First-principles data

harmonic transition-state theory on RPBE//rev-vdW-DF2 gives the reaction Ni(Me-amd)* → Ni* + Me-amd* on Al-terminated NiAl(100) (Me-amd: N,N'-dimethylacetamidinate) (remark: an earlier saddle may be higher) a log10 of the forward rate constant in s⁻¹ (200 °C) of 8.2, a log10 of the forward rate constant in s⁻¹ (300 °C) of 9.1, a log10 of the forward rate constant in s⁻¹ (400 °C) of 9.8 and a log10 of the backward rate constant in s⁻¹ (300 °C, per site at unit coverages) of 5.6. DD-r2SCAN predicts that a complex of a Ca dopant on an Al site and a F dopant on an O site in α-Al₂O₃ in R3̄c (most stable geometry for each charge state) (remark: not checked against measurements) has a transition level above valence band (0/-2) of 9.00 eV, a pressure coefficient of the transition level's height above the valence band (0/-2) of 16 meV/GPa and a pressure coefficient of the transition level's depth below the conduction band (0/-2) of 34 meV/GPa. r2SCAN+rVV10//rev-vdW-DF2 gives CH4 adsorbed on Si-terminated PtSi(011) (axes b < a < c) precovered with 3.8 CH3 per nm² (A = 1.58 nm²) (remark: the same calculation in rev-vdW-DF2 missed its lab check on clean surfaces) an adsorption energy (negative if bound) of -0.19 eV and a change in adsorption energy from the clean surface (positive if weaker) of -0.03 eV. r2SCAN+rVV10 with HSE06 band edges predicts that a S dopant on a Se site in rhombohedral Bi₂Se₃ in R3̄m (substitutional 3a site bonded to 6 Bi, mean bond length at the site 3.07 Å, atoms exchanged with the pure elemental phases) (remark: not checked against measurements) has a formation energy with Fermi level in mid gap of 0.01 eV and a most stable charge with Fermi level in mid gap of 0.00 e. r2SCAN gives an O atom (bonded to 2 In and 2 Zn; 3.82 Å from the defect) at interstitial H (charge -1; as a hydroxyl; nearest metals Zn at 2.5 Å, In at 2.5 Å, Zn at 2.5 Å, Zn at 2.6 Å and In at 2.7 Å) in non-crystalline In–Ga–Zn oxide with [In]:[Ga]:[Zn] = 2:1:3 (remark: such values missed their lab check; a learned potential made the glass; it may ionize in a larger cell; metals trap two of the electrons, and in HSE06 such forms are almost never as stable as charge +1) a quadrupole coupling C_Q of ¹⁷O of 1.35 MHz and a field-gradient asymmetry η of 0.88. r2SCAN+rVV10 gives a surface O atom (bonded to Si, and to Si of the adsorbate; 0.3 Å below the adsorbate-free surface's top heavy atom) beside the adsorbed product of the step O-SiMe(OMe)2* + O3 → O-Si(OMe)2(OOOMe)* (earlier: SiMe(OMe)3 binds at O-H and loses OMe as MeOH) on α-cristobalite SiO2(101) with 4.9 single silanols per nm² (coverage 0.61 per nm²) (remark: the product may have lower forms) a bond length O-Si of 1.62 Å and a bond length O-Si (to the adsorbate) of 1.60 Å. HSE06 predicts that a substitutional S atom in diamond-cubic Ge in Fd3̄m (most stable geometry for each charge state) has a relaxation volume (charge 0) of 2.3 Å³, a slope of the formation energy with tensile biaxial strain in the (001) plane (charge 0) of -14 meV/%, a slope of the formation energy with tensile strain under uniaxial stress along [110] (charge 0, minimum over orientations) of -49 meV/% and a slope of the formation energy with tensile strain under uniaxial stress along [110] (charge 0, maximum over orientations) of 36 meV/%. HSE06 on r2SCAN geometries predicts that an O atom (bonded to 3 In; 3.54 Å from the defect) at an O vacancy holding one H (charge -1; as H on metal; the missing O was bonded to 3 In and 1 Ga; nearest metals Ga at 1.7 Å, In at 1.9 Å, In at 2.4 Å, In at 2.5 Å and In at 3.6 Å) in amorphous In-Ga oxide (In:Ga = 3:1) (remark: such values missed their lab check; a learned potential made the glass; it may ionize in a larger cell; metals trap two of the electrons, and in HSE06 such forms are almost never as stable as charge +1) has a quadrupole coupling C_Q of ¹⁷O of 5.87 MHz. HSE06 predicts that a Ni dopant on a Si site in sinoite (Si₂N₂O) (charge -2, spin 1, about C1 symmetry, nucleus: Si with 1 O at 1.65 Å and 3 N at 1.65 to 1.75 Å, 3.04 Å from the atom with the most spin) (remark: the isotropic part lacks core polarization) has a principal ²⁹Si hyperfine value (smallest in size) of 1.26 MHz, a principal ²⁹Si hyperfine value (middle in size) of 1.90 MHz and a principal ²⁹Si hyperfine value (largest in size) of 2.83 MHz. r2SCAN+rVV10 predicts that a lone Ag adatom on stepped Zr(0001) at the B step (triangular microfacet) (remark: the slab's magnetism may be an artefact) has an energy at the step's foot relative to the terrace of -0.363 eV. ωB97X-D3(BJ) predicts that the silyl-transfer reaction ReCl₅ + SiH₂Cl₂ → Re(SiHCl₂)Cl₄ + HCl in the gas phase has a H-Cl distance (new bond in the second product) of 1.28 Å and a H-Cl Mayer bond order (new bond in the second product) of 0.99. r2SCAN+rVV10 with HSE06 band edges gives C at an interstitial site in rhombohedral Bi₃SbTe₆ in R3̄m (alloy with ordered site occupancies) (remark: a lower state may be missing; spin-orbit coupling matters here, and is left out; this method missed its lab check) a transition level above valence band (+1/0) of 0.16 eV, a transition level below conduction band (+1/0) of 0.54 eV, a transition level above valence band (0/-2) of 0.25 eV and a transition level below conduction band (0/-2) of 0.45 eV. harmonic transition-state theory on optB88-vdW//rev-vdW-DF2 gives the bond scission of adsorbed HN(CH₃)₂ that gives N(CH₃)₂* and H* on platinum (111) (remark: the same calculation in rev-vdW-DF2 missed its lab check on barriers) a log10 of the forward rate constant in s⁻¹ (200 °C) of 2.4, a log10 of the forward rate constant in s⁻¹ (300 °C) of 4.3, a log10 of the forward rate constant in s⁻¹ (400 °C) of 5.7, a log10 of the backward rate constant in s⁻¹ (300 °C, per site at unit coverages) of 9.5 and a log10 of the reaction probability per collision from the gas (300 °C) of -0.4. ωB97M-V/SMD//B3LYP-D4 predicts that the aqueous cleavage of the Si-Si bond of SiF3-SiH2OH (a cluster model of silicon) by OH⁻ (3 further explicit waters, etchant at 1 mol/L, associative path) (remark: this method missed its lab check) has a Gibbs energy of the product complex relative to the separated reactants (25 °C) of -199.1 kJ/mol. r2SCAN on r2SCAN+rVV10 geometries gives a surface Zn atom (bonded to 3 O, and to Cl of the adsorbate; 0.1 Å below the adsorbate-free surface's top heavy atom; one of 2 alike) beside intact adsorbed HfCl4 on wurtzite (B4) ZnO with a bare (101̄0) surface (at a coverage of 0.75/nm²) a Bader charge of Zn (ground state) of 1.25 e and a Bader charge of Zn (with the core hole, counting its charge) of 1.82 e. LAK on r2SCAN geometries gives a Ga atom (bonded to 4 O; 2.71 Å from the defect) at interstitial H (charge -1; as a hydroxyl; nearest metals Zn at 2.6 Å, In at 2.6 Å, Ga at 2.6 Å, Zn at 2.6 Å and Ga at 2.7 Å) in non-crystalline In–Ga–Zn oxide with [In]:[Ga]:[Zn] = 5:1:3 (remark: such values missed their lab check; a learned potential made the glass; it may ionize in a larger cell; metals trap two of the electrons, and in HSE06 such forms are almost never as stable as charge +1; includes a lasting rearrangement of the glass) a quadrupole coupling C_Q of ⁷¹Ga of -21.1 MHz. r2SCAN gives H_i in a-In-Si-O (In:Si = 5:1) (q = +1, hydroxyl site: O coordinated by In (2.08 Å), In (2.18 Å), In (2.46 Å), next O 1.71 Å away from H) (remark: a learned potential made the glass; this method's wavenumbers just missed their lab check) a harmonic O-H stretch wavenumber of 3254 cm-1, a O-H bond length of 0.989 Å and a Bader charge of H of 0.64 e. r2SCAN+rVV10 predicts that one Nb atom on free-standing monolayer 1H-WSe2 with two neighbouring empty Se columns (at the transition state for passing through) has a deformation energy of the sheet of 2.86 eV. r2SCAN with a full core hole predicts that an O atom (neighbours Ga at 1.93 Å (which has 5 O), In at 2.11 Å (6 O), In at 2.27 Å (6 O)) in non-crystalline In–Ga–Zn oxide with [In]:[Ga]:[Zn] = 1:4:1 (pristine, quenched model 2, 1 eV broadening, energies calibrated against the measured ZnO peak) (remark: not checked against measurements; a learned potential made the glass) has a peak cross-section of the O K-edge absorption (1st of 5 peaks) of 0.92 Mb, a peak cross-section of the O K-edge absorption (2nd of 5 peaks) of 0.80 Mb, a peak cross-section of the O K-edge absorption (3rd of 5 peaks) of 0.77 Mb, a peak cross-section of the O K-edge absorption (4th of 5 peaks) of 0.47 Mb and a peak cross-section of the O K-edge absorption (5th of 5 peaks) of 0.44 Mb. LAK on r2SCAN geometries gives an O atom (bonded to 3 In and 1 Zn at 1.97 to 2.25 Å) in amorphous indium zinc oxide with an atomic In:Zn ratio of 2:1 (melt-quench model no. 6, without defects) (remark: such values missed their lab check; a learned potential made the glass) a quadrupole coupling C_Q of ¹⁷O of 2.07 MHz. r2SCAN ΔSCF on r2SCAN+rVV10 geometries predicts that a surface Ti atom (bonded to 5 O, and to Cl of the adsorbate; 1.6 Å below the adsorbate-free surface's top heavy atom; one of 2 alike) beside intact adsorbed SiCl4 on hydroxylated (001) face of anatase-phase TiO₂ bearing 4.7 terminal OH groups per square nanometer (at a coverage of 0.78/nm²) (remark: its lab check passed, but had no case like this; the real surface's full reconstruction is left out; its calibration, in a metal, may not carry over; less sure for a transition metal in a compound) has a core-level Ti 2p3/2 binding energy (from the vacuum level of the adsorbate-free surface, calibrated to one measured line) of 463.44 eV. PBEsol on rescaled r2SCAN geometries gives a free-standing 0.63 nm diameter [0001] nanowire of Al3Ir in P63/mmc (16 atoms per repeat, as Al12Ir4, 300 K, current along the wire) (remark: not checked against measurements; partly reconstructed from the ideal cut) a ballistic conductance (Fermi level shifted by -0.2 eV) of 2.42 G₀, a ballistic conductance (Fermi level shifted by -0.1 eV) of 2.64 G₀, a ballistic conductance (Fermi level shifted by +0.1 eV) of 2.57 G₀ and a ballistic conductance (Fermi level shifted by +0.2 eV) of 1.88 G₀. r2SCAN+rVV10 predicts that the reaction Bi (adatom) + As (top layer) → Bi (top layer) + As (adatom) (an adatom's exchange into the top layer) on clean InAs(110) (1.57 nm² cell) (remark: not checked against measurements) has a reaction energy of 0.70 eV. r2SCAN+rVV10 predicts that a free-standing (001) film of 3 cation layers cut from polar orthorhombic (Pca21) ZrO2 (polar axis c, with 1 × (OH⁻ added on the positive face and H⁺ added on the negative face) per 27 Å² cell) (remark: not checked against measurements; the bare film is only metastable; sensitive to the arrangement of H) has a change in ionisation energy from the bare film (from the bulk band edge, mean of both faces) of -0.41 eV.